First-principles data

According to HSE06 on r2SCAN geometries, an O atom (bonded to 1 In and 2 Zn; 3.62 Å from the defect) at an O vacancy (charge +2; the missing O was bonded to 2 In, 1 Ga and 1 Zn; nearest metals Ga at 2.2 Å, In at 2.3 Å, In at 2.6 Å, Zn at 3.7 Å and Zn at 3.7 Å) in underdense amorphous InGaZnO₄ of density 5.53 g/cm³ (remark: such values missed their lab check; a learned potential made the glass; includes a lasting rearrangement of the glass) has a ¹⁷O quadrupolar coupling constant C_Q of 6.69 MHz. At the LAK on r2SCAN geometries level, an O atom (bonded to 2 In and 1 Ga; 3.09 Å from the defect) at an O vacancy (charge +2; the missing O was bonded to 2 In and 1 Ga; nearest metals In at 2.2 Å, In at 2.4 Å, Ga at 2.8 Å, Ga at 3.1 Å and Ga at 3.4 Å) in amorphous InGaO_x (In/Ga = 1/1) (remark: such values missed their lab check; a learned potential made the glass; includes a lasting rearrangement of the glass) shows a ¹⁷O quadrupolar coupling constant C_Q of 5.11 MHz. At the r2SCAN with semicore states level, an O atom (bonded to 2 In and 2 Zn at 1.94 to 2.26 Å) (the higher in coupling of 2 such) in In-Ga-Zn oxide (amorphous, 2:1:2 metal atomic ratio) (defect-free, quenched sample 1) (remark: such values missed their lab check; a learned potential made the glass) shows a ¹⁷O quadrupolar coupling constant C_Q of 2.03 MHz. According to HSE06 on r2SCAN geometries, an O atom (bonded to 3 Ga; 3.02 Å from the defect) at an O vacancy holding one H (charge -1; as H on metal; the missing O was bonded to 1 In, 1 Ga and 2 Zn; nearest metals Zn at 1.4 Å, Ga at 1.6 Å, Zn at 2.3 Å, In at 2.4 Å and Ga at 3.4 Å) in In-Ga-Zn oxide (amorphous, 1:3:2 metal atomic ratio) (remark: such values missed their lab check; a learned potential made the glass; it may ionize in a larger cell; metals trap two of the electrons, and in HSE06 such forms are almost never as stable as charge +1) has a ¹⁷O quadrupolar coupling constant C_Q of 6.08 MHz. At the DFT (r2SCAN) level, an O atom (bonded to 2 In and 1 Ga; 3.41 Å from the defect) at interstitial H (charge -1; as a hydroxyl; nearest metals In at 2.5 Å, In at 2.7 Å, In at 2.7 Å, In at 2.7 Å and In at 2.8 Å) in amorphous InGaO_x (In/Ga = 3/1) (remark: such values missed their lab check; a learned potential made the glass; it may ionize in a larger cell; metals trap two of the electrons, and in HSE06 such forms are almost never as stable as charge +1) shows a ¹⁷O quadrupolar coupling constant C_Q of 4.42 MHz and an electric-field-gradient (EFG) asymmetry η of 0.48. At the DFT (r2SCAN) level, an O atom (bonded to 1 Ga and 2 Zn; 3.24 Å from the defect) at an O vacancy (charge 0; the missing O was bonded to 1 Ga and 2 Zn; nearest metals Zn at 1.4 Å, Ga at 1.5 Å, Zn at 2.2 Å, Ga at 3.2 Å and Ga at 3.5 Å) in amorphous GaZnO_x (Ga/Zn = 1/2) (remark: such values missed their lab check; a learned potential made the glass) shows a ¹⁷O quadrupolar coupling constant C_Q of 4.57 MHz and an electric-field-gradient (EFG) asymmetry η of 0.31. According to HSE06 on r2SCAN geometries, an O atom (bonded to 2 In, 1 Ga and 1 Zn; 2.94 Å from the defect) at interstitial H (charge +1; as a hydroxyl; nearest metals Ga at 2.5 Å, In at 2.5 Å, In at 2.5 Å, Zn at 2.7 Å and In at 3.3 Å) in amorphous In-Ga-Zn oxide (In:Ga:Zn = 4:1:1) (remark: such values missed their lab check; a learned potential made the glass; the sign means little, as η is near 1) has a ¹⁷O quadrupolar coupling constant C_Q of 3.00 MHz. At the HSE06 on r2SCAN geometries level, an O atom (bonded to 4 In; 3.30 Å from the defect) at interstitial H (charge -1; as H on metal; nearest metals In at 1.9 Å, In at 2.0 Å, In at 2.8 Å, In at 2.8 Å and In at 3.1 Å) in amorphous In₂O₃ (remark: such values missed their lab check; a learned potential made the glass; usually not the lowest form at this charge; includes a lasting rearrangement of the glass) shows a ¹⁷O quadrupolar coupling constant C_Q of -1.47 MHz. According to LAK on r2SCAN geometries, an O atom (bonded to 1 In, 2 Ga and 1 Zn; 2.98 Å from the defect) at an O vacancy holding one H (charge -1; as H on metal; the missing O was bonded to 2 In and 1 Ga; nearest metals Ga at 1.7 Å, In at 2.1 Å, Zn at 2.7 Å, In at 3.4 Å and Zn at 3.5 Å) in In-Ga-Zn oxide (amorphous, 4:2:3 metal atomic ratio) (remark: such values missed their lab check; a learned potential made the glass; it may ionize in a larger cell; metals trap two of the electrons, and in HSE06 such forms are almost never as stable as charge +1; includes a lasting rearrangement of the glass) has a ¹⁷O quadrupolar coupling constant C_Q of -2.00 MHz. At the DFT (r2SCAN) level, an O atom (bonded to 1 In, 1 Ga and 1 Zn; to 1 In, 1 Ga and 2 Zn without the defect; 2.89 Å from the defect) at an O vacancy (charge +2; the missing O was bonded to 2 In and 2 Zn; nearest metals Zn at 2.3 Å, In at 2.6 Å, Zn at 2.8 Å, In at 2.8 Å and Ga at 3.1 Å) in In-Ga-Zn oxide (amorphous, 5:1:3 metal atomic ratio) (remark: such values missed their lab check; a learned potential made the glass; includes a lasting rearrangement of the glass) shows a ¹⁷O quadrupolar coupling constant C_Q of 4.60 MHz and an electric-field-gradient (EFG) asymmetry η of 0.46. According to LAK on r2SCAN geometries, an O atom (bonded to 3 Zn; 3.11 Å from the defect) at interstitial H (charge -1; as H on metal; nearest metals Zn at 1.7 Å, Ga at 1.7 Å, Ga at 3.1 Å, Ga at 3.4 Å and Zn at 3.5 Å) in In-Ga-Zn oxide (amorphous, 2:2:1 metal atomic ratio) (remark: such values missed their lab check; a learned potential made the glass; usually not the lowest form at this charge) has a ¹⁷O quadrupolar coupling constant C_Q of 4.14 MHz. At the LAK on r2SCAN geometries level, an O atom (bonded to 1 In, 1 Ga and 1 Zn; 2.76 Å from the defect) at an O vacancy holding two H (charge 0; as two H on metals; the missing O was bonded to 2 In and 2 Zn; nearest metals Zn at 2.0 Å, In at 2.1 Å, In at 2.2 Å, Zn at 2.5 Å and Zn at 3.4 Å) in amorphous In-Ga-Zn oxide (In:Ga:Zn = 2:1:1) (remark: such values missed their lab check; a learned potential made the glass) shows a ¹⁷O quadrupolar coupling constant C_Q of 4.05 MHz.